α-cristobalite SiO2(101) slab bearing 4.9 single silanols (≡Si-OH) per square nanometer of surface, band of the O-H stretch of weakly hydrogen-bonded OH bonded to Si (the lower in wavenumber of 2 such; one mode per cell) at the reacting site after the step Mg-O-H* + HfCl4 → Mg-O-HfCl3* + HCl (earlier: MgCp2 binds at O-H and loses Cp as CpH, then H2O replaces the grafted group's Cp with OH, releasing CpH), A_cell = 1.6 nm²
functional: r2SCAN+rVV10
remark: the product may have lower forms
mean bond distance of the stretching bonds: 0.968 Å
Cartesian interatomic force constant along the bond: 46.3 eV/Å²
H···Cl hydrogen bond distance: 2.33 Å